First-principles data

| Compound | Symmetry | System | Method | Remark | Energy change ΔE on forming the pair from isolated defects [eV] |
|---|---|---|---|---|---|
| Na<sub>2</sub>H<sub>6</sub>N<sub>4</sub>C<sub>4</sub>O<sub>5</sub>F | Cm | dopants close together | DFT-r2SCAN | doubtful: it includes the strain energy of another functional's geometry | -1.272 |
| GeS<sub>7</sub>Ta<sub>4</sub> | Cm | dopants close together | SevenNet-l3i5 (machine-learned potential) | doubtful: it includes the strain energy of another functional's geometry | -0.251 |
| Al<sub>6</sub>PdPt<sub>9</sub> | Cm | dopants close together | r²SCAN+SOC | doubtful: it includes the strain energy of another functional's geometry | 0.010 |
| MoRh<sub>11</sub>Ti<sub>4</sub> | Amm2 | dopants close together | PET-MAD-S 1.6 (machine-learned potential) | - | 0.061 |
| B<sub>8</sub>Mn<sub>7</sub>V | Cc | distant pair | DFT-HSE06 | doubtful: it includes the strain energy of another functional's geometry | 0.077 |
| Mg<sub>6</sub>NO<sub>14</sub>W<sub>3</sub> | Cm | intermediate pair | DFT-r2SCAN | doubtful: two programs disagree under PBEsol | -0.792 |
| Be2Cu4Sn2PS7 | Cm | far pair | DFT-HSE06 | doubtful: it includes the strain energy of another functional's geometry | -0.081 |
| As<sub>9</sub>BiIn<sub>8</sub> | R3m | distant pair | SevenNet-0+D3(BJ) (machine-learned potential) | - | -0.048 |
| Al<sub>3</sub>N<sub>5</sub>Sc<sub>3</sub>Si | Cm | distant pair | DFT-HSE06 | doubtful: it includes the strain energy of another functional's geometry | -2.006 |
| Ga7SeN8 | Cm | close pair | DFT-r2SCAN | - | -1.126 |
| K<sub>3</sub>Na<sub>3</sub>Pt<sub>3</sub>SbTe<sub>5</sub> | Cm | intermediate pair | TM | doubtful: it includes the strain energy of another functional's geometry | 0.037 |
| Al<sub>9</sub>Ga<sub>2</sub>InP<sub>6</sub>Sb<sub>6</sub> | P1 | dopants close together | HISS | doubtful: it includes the strain energy of another functional's geometry | 0.034 |